First-principles data

DFT (r2SCAN) predicts that Ni9Si2Zn (P4/mmm) has a ratio of absorption cross-section to particle volume for a small sphere suspended in water at wavelengths of 400 to 700 nm of 16 μm²/μm³ and a ratio of absorption cross-section to particle volume for a small sphere suspended in water at wavelengths of 700 to 1350 nm of 2.7 μm²/μm³.
DFT (r2SCAN) predicts that Ca2Zn5Ga (Cmcm) has a ratio of absorption cross-section to particle volume for a small sphere suspended in water at wavelengths of 400 to 700 nm of 22 μm²/μm³ and a ratio of absorption cross-section to particle volume for a small sphere suspended in water at wavelengths of 700 to 1350 nm of 3.6 μm²/μm³.
DFT (r2SCAN) predicts that AuFeSc2 (P4/mmm) has a ratio of absorption cross-section to particle volume for a small sphere suspended in water at wavelengths of 400 to 700 nm of 21 μm²/μm³ and a ratio of absorption cross-section to particle volume for a small sphere suspended in water at wavelengths of 700 to 1350 nm of 7.9 μm²/μm³.
DFT (r2SCAN) predicts that AgPt2S4 (Fd-3m) has a ratio of absorption cross-section to particle volume for a small sphere suspended in water at wavelengths of 400 to 700 nm of 12 μm²/μm³ and a ratio of absorption cross-section to particle volume for a small sphere suspended in water at wavelengths of 700 to 1350 nm of 9.0 μm²/μm³.
DFT (r2SCAN) gives CaGaGeIr2 (P4/nmm) a ratio of absorption cross-section to particle volume for a small sphere suspended in water at wavelengths of 400 to 700 nm of 18 μm²/μm³ and a ratio of absorption cross-section to particle volume for a small sphere suspended in water at wavelengths of 700 to 1350 nm of 5.1 μm²/μm³.
DFT (r2SCAN) gives BGaPt6Sr2 (R-3m) a ratio of absorption cross-section to particle volume for a small sphere suspended in water at wavelengths of 400 to 700 nm of 17 μm²/μm³ and a ratio of absorption cross-section to particle volume for a small sphere suspended in water at wavelengths of 700 to 1350 nm of 3.9 μm²/μm³.
DFT (r2SCAN) predicts that Mo5Nb4Ta (P4/mmm) has a ratio of absorption cross-section to particle volume for a small sphere suspended in water at wavelengths of 400 to 700 nm of 12 μm²/μm³ and a ratio of absorption cross-section to particle volume for a small sphere suspended in water at wavelengths of 700 to 1350 nm of 3.8 μm²/μm³.
DFT (r2SCAN) predicts that Ge2La2Rh (C2/m) has a ratio of absorption cross-section to particle volume for a small sphere suspended in water at wavelengths of 400 to 700 nm of 15 μm²/μm³ and a ratio of absorption cross-section to particle volume for a small sphere suspended in water at wavelengths of 700 to 1350 nm of 6.1 μm²/μm³.
DFT (r2SCAN) gives ScHfIrPt (F-43m) a ratio of absorption cross-section to particle volume for a small sphere suspended in water at wavelengths of 400 to 700 nm of 25 μm²/μm³ and a ratio of absorption cross-section to particle volume for a small sphere suspended in water at wavelengths of 700 to 1350 nm of 5.3 μm²/μm³.
DFT (r2SCAN) predicts that Al3CaGaIr (Pmma) has a ratio of absorption cross-section to particle volume for a small sphere suspended in water at wavelengths of 400 to 700 nm of 9.3 μm²/μm³ and a ratio of absorption cross-section to particle volume for a small sphere suspended in water at wavelengths of 700 to 1350 nm of 5.8 μm²/μm³.
DFT (r2SCAN) predicts that NPdZr6 (P-1) has a ratio of absorption cross-section to particle volume for a small sphere suspended in water at wavelengths of 400 to 700 nm of 15 μm²/μm³ and a ratio of absorption cross-section to particle volume for a small sphere suspended in water at wavelengths of 700 to 1350 nm of 5.0 μm²/μm³.
DFT (r2SCAN) gives Mo2Pt5Rh5 (C2/m) a ratio of absorption cross-section to particle volume for a small sphere suspended in water at wavelengths of 400 to 700 nm of 6.5 μm²/μm³ and a ratio of absorption cross-section to particle volume for a small sphere suspended in water at wavelengths of 700 to 1350 nm of 1.9 μm²/μm³.
DFT (r2SCAN) predicts that Cu6La5Y (Immm) has a ratio of absorption cross-section to particle volume for a small sphere suspended in water at wavelengths of 400 to 700 nm of 22 μm²/μm³ and a ratio of absorption cross-section to particle volume for a small sphere suspended in water at wavelengths of 700 to 1350 nm of 7.7 μm²/μm³.
DFT (r2SCAN) predicts that BiLa6Zn5 (Cmmm) has a ratio of absorption cross-section to particle volume for a small sphere suspended in water at wavelengths of 400 to 700 nm of 20 μm²/μm³ and a ratio of absorption cross-section to particle volume for a small sphere suspended in water at wavelengths of 700 to 1350 nm of 4.3 μm²/μm³.
DFT (r2SCAN) predicts that Ti5P3 (P63/mcm) has a ratio of absorption cross-section to particle volume for a small sphere suspended in water at wavelengths of 400 to 700 nm of 18 μm²/μm³ and a ratio of absorption cross-section to particle volume for a small sphere suspended in water at wavelengths of 700 to 1350 nm of 4.4 μm²/μm³.
DFT (r2SCAN) predicts that Heusler InMgNi2 has a ratio of absorption cross-section to particle volume for a small sphere suspended in water at wavelengths of 400 to 700 nm of 21 μm²/μm³ and a ratio of absorption cross-section to particle volume for a small sphere suspended in water at wavelengths of 700 to 1350 nm of 7.8 μm²/μm³.
DFT (r2SCAN) gives PPd6Sr2 (C2/m) a ratio of absorption cross-section to particle volume for a small sphere suspended in water at wavelengths of 400 to 700 nm of 20 μm²/μm³ and a ratio of absorption cross-section to particle volume for a small sphere suspended in water at wavelengths of 700 to 1350 nm of 7.4 μm²/μm³.
DFT (r2SCAN) gives HfIr3B4 (P63/m) a ratio of absorption cross-section to particle volume for a small sphere suspended in water at wavelengths of 400 to 700 nm of 8.2 μm²/μm³ and a ratio of absorption cross-section to particle volume for a small sphere suspended in water at wavelengths of 700 to 1350 nm of 4.4 μm²/μm³.
DFT (r2SCAN) predicts that Ag4Zn (R-3m) has a ratio of absorption cross-section to particle volume for a small sphere suspended in water at wavelengths of 400 to 700 nm of 26 μm²/μm³ and a ratio of absorption cross-section to particle volume for a small sphere suspended in water at wavelengths of 700 to 1350 nm of 1.2 μm²/μm³.
DFT (r2SCAN) predicts that Al7Cu16Tm6 (Fm-3m) has a ratio of absorption cross-section to particle volume for a small sphere suspended in water at wavelengths of 400 to 700 nm of 22 μm²/μm³ and a ratio of absorption cross-section to particle volume for a small sphere suspended in water at wavelengths of 700 to 1350 nm of 4.0 μm²/μm³.
DFT (r2SCAN) gives CGaLa (C2/m) a ratio of absorption cross-section to particle volume for a small sphere suspended in water at wavelengths of 400 to 700 nm of 21 μm²/μm³ and a ratio of absorption cross-section to particle volume for a small sphere suspended in water at wavelengths of 700 to 1350 nm of 5.8 μm²/μm³.
r2SCAN+rVV10 gives BrGaY (P-3m1) a ratio of absorption cross-section to particle volume for a small sphere suspended in water at wavelengths of 400 to 700 nm of 17 μm²/μm³ and a ratio of absorption cross-section to particle volume for a small sphere suspended in water at wavelengths of 700 to 1350 nm of 2.7 μm²/μm³.
DFT (r2SCAN) predicts that Ga2La4Sn5 (P2/m) has a ratio of absorption cross-section to particle volume for a small sphere suspended in water at wavelengths of 400 to 700 nm of 14 μm²/μm³ and a ratio of absorption cross-section to particle volume for a small sphere suspended in water at wavelengths of 700 to 1350 nm of 5.0 μm²/μm³.
DFT (r2SCAN) gives La4Ir3Ga16 (P4/mmm) a ratio of absorption cross-section to particle volume for a small sphere suspended in water at wavelengths of 400 to 700 nm of 12 μm²/μm³ and a ratio of absorption cross-section to particle volume for a small sphere suspended in water at wavelengths of 700 to 1350 nm of 3.0 μm²/μm³.
r2SCAN+rVV10 predicts that NbNiSe3 (P2_1/m) has a ratio of absorption cross-section to particle volume for a small sphere suspended in water at wavelengths of 400 to 700 nm of 16 μm²/μm³ and a ratio of absorption cross-section to particle volume for a small sphere suspended in water at wavelengths of 700 to 1350 nm of 6.9 μm²/μm³.
DFT (r2SCAN) gives Ge3Pd2Y2 (Cmcm) a ratio of absorption cross-section to particle volume for a small sphere suspended in water at wavelengths of 400 to 700 nm of 13 μm²/μm³ and a ratio of absorption cross-section to particle volume for a small sphere suspended in water at wavelengths of 700 to 1350 nm of 5.6 μm²/μm³.
DFT (r2SCAN) predicts that HfMoTiZn (P4mm) has a ratio of absorption cross-section to particle volume for a small sphere suspended in water at wavelengths of 400 to 700 nm of 11 μm²/μm³ and a ratio of absorption cross-section to particle volume for a small sphere suspended in water at wavelengths of 700 to 1350 nm of 5.9 μm²/μm³.
DFT (r2SCAN) gives GaIn5 (Cmmm) a ratio of absorption cross-section to particle volume for a small sphere suspended in water at wavelengths of 400 to 700 nm of 3.6 μm²/μm³ and a ratio of absorption cross-section to particle volume for a small sphere suspended in water at wavelengths of 700 to 1350 nm of 1.1 μm²/μm³.
r2SCAN+rVV10 predicts that AsP (P2_1/m) has a ratio of absorption cross-section to particle volume for a small sphere suspended in water at wavelengths of 400 to 700 nm of 3.4 μm²/μm³ and a ratio of absorption cross-section to particle volume for a small sphere suspended in water at wavelengths of 700 to 1350 nm of 0.24 μm²/μm³.
DFT (r2SCAN) gives Al4LaPd2Rh (R-3m) a ratio of absorption cross-section to particle volume for a small sphere suspended in water at wavelengths of 400 to 700 nm of 24 μm²/μm³ and a ratio of absorption cross-section to particle volume for a small sphere suspended in water at wavelengths of 700 to 1350 nm of 6.3 μm²/μm³.
DFT (r2SCAN) gives PdTe (Imm2) a ratio of absorption cross-section to particle volume for a small sphere suspended in water at wavelengths of 400 to 700 nm of 31 μm²/μm³ and a ratio of absorption cross-section to particle volume for a small sphere suspended in water at wavelengths of 700 to 1350 nm of 3.8 μm²/μm³.
DFT (r2SCAN) gives Ga2La3Ni7 (R-3m) a ratio of absorption cross-section to particle volume for a small sphere suspended in water at wavelengths of 400 to 700 nm of 14 μm²/μm³ and a ratio of absorption cross-section to particle volume for a small sphere suspended in water at wavelengths of 700 to 1350 nm of 4.0 μm²/μm³.